Computed values

[LAK + Boltzmann transport with a constant mean free path] Mg3Au intermetallic in P63cm, #185, cell and coordinates from the r²SCAN meta-GGA (remark: the same calculation in r2SCAN missed its lab check; may not be converged): effective carrier density derived from the magnitude of the averaged Hall coefficient at 295 K = 12.5 ×10²² cm⁻³, Hall-effect mobility at 295 K per nm of carrier mean free path = 0.306 cm² V⁻¹ s⁻¹
[r2SCAN + Boltzmann transport with a constant mean free path] Ru2Al3 intermetallic in I4/mmm, #139, cell and coordinates from the r²SCAN meta-GGA (remark: this method missed its lab check; so anisotropic that a polycrystal's value can lie far from the mean): effective carrier density derived from the magnitude of the averaged Hall coefficient at 295 K = 1.95 ×10²² cm⁻³, Hall-effect mobility at 295 K per nm of carrier mean free path = 1.89 cm² V⁻¹ s⁻¹
[r2SCAN + spin-orbit coupling + Boltzmann transport with a constant mean free path] Nb7As4 (niobium arsenide) in C2/m, #12, structure optimized with r2SCAN, axes chosen so that a > c > b (remark: the same calculation in r2SCAN missed its lab check): effective carrier density derived from the magnitude of the averaged Hall coefficient at 295 K = 10.5 ×10²² cm⁻³, Hall-effect mobility at 295 K per nm of carrier mean free path = 0.258 cm² V⁻¹ s⁻¹
[r2SCAN + Boltzmann transport with a constant mean free path] LaAuSb (lanthanum gold antimonide) in P63/mmc, #194, cell and coordinates from the r²SCAN meta-GGA (remark: this method missed its lab check; without dispersion, so weakly bound layers or chains may lie too far apart; its Fermi surface is small, so slight doping could change this greatly; the bands' parts of the mean Hall coefficient nearly cancel, so unequal scattering could change even its sign): effective carrier density derived from the magnitude of the averaged Hall coefficient at 295 K = 0.0261 ×10²² cm⁻³, Hall-effect mobility at 295 K per nm of carrier mean free path = 6.74 cm² V⁻¹ s⁻¹